DD-RSH-CAM predicts that a Mo substitutional on Sn in rutile O2Sn (remark: less sure for a partly filled d or f shell; the host's gap may be too wide) has a transition level above valence band (+2/+1) of 1.81 eV, a transition level below conduction band (+2/+1) of 2.33 eV, a transition level above valence band (+1/0) of 3.31 eV and a transition level below conduction band (+1/0) of 0.83 eV.
HSE predicts that Te_S in free-standing monolayer 1T-ZrS2 (remark: such values missed their lab check) has a transition level above valence band (+2/0) of 0.37 eV, a transition level below conduction band (+2/0) of 1.68 eV and a transition level relative to the vacuum level (+2/0) of -6.74 eV.
DD-r2SCAN gives F on C's site next to N on C's site in 4H-SiC (P63mc) (in its lowest form at each charge) (remark: the pair may not be bound; not checked against measurements) a transition level above valence band (+2/0) of 2.37 eV, a pressure coefficient of the transition level's height above the valence band (+2/0) of 12 meV/GPa and a pressure coefficient of the transition level's depth below the conduction band (+2/0) of -9 meV/GPa.
HSE gives a H substitutional on N in alpha-N4Si3 (at the 2a Wyckoff position with 3 Si nearest neighbours, average distance 1.73 Å) (remark: the host's gap may be too narrow) a transition level above valence band (+2/0) of 1.64 eV, a transition level below conduction band (+2/0) of 4.49 eV, a transition level above valence band (0/-2) of 4.21 eV and a transition level below conduction band (0/-2) of 1.92 eV.
DD-RSH-CAM predicts that Fe in an interstitial position in monoclinic HfO2 (P21/c) (remark: a lower state may be missing; less sure for a partly filled d or f shell; the carriers may be the host's own; a charge may not be stable; this method missed its lab check) has a transition level above valence band (+4/+3) of 0.78 eV and a transition level below conduction band (+4/+3) of 6.00 eV.
r2SCAN with HSE06 band edges + a polaron self-interaction correction predicts that an Ir substitutional on Al in zinc-blende AlAs (remark: spin-orbit coupling matters here, and is left out; less sure for a partly filled d or f shell) has a transition level above valence band (+1/0) of 0.86 eV and a transition level below conduction band (+1/0) of 1.23 eV.
r2SCAN+rVV10 gives P_ad on free-standing ML 2H-MoS2 (remark: the same atoms are lower as another defect; such values missed their lab check) a transition level above valence band (+1/0) of 0.33 eV, a transition level below conduction band (+1/0) of 1.44 eV, a transition level relative to the vacuum level (+1/0) of -5.83 eV, a transition level above valence band (0/-1) of 1.65 eV, a transition level below conduction band (0/-1) of 0.12 eV and a transition level relative to the vacuum level (0/-1) of -4.51 eV.
DD-r2SCAN gives a native Ge interstitial in zinc-blende GeSi (F-43m) (alloy with ordered site occupancies, energetically preferred defect structure taken separately for each charge) (remark: the same atoms are lower as another defect; not checked against measurements) a transition level above valence band (+2/0) of 0.45 eV, a pressure coefficient of the transition level's height above the valence band (+2/0) of -6 meV/GPa and a pressure coefficient of the transition level's depth below the conduction band (+2/0) of -11 meV/GPa.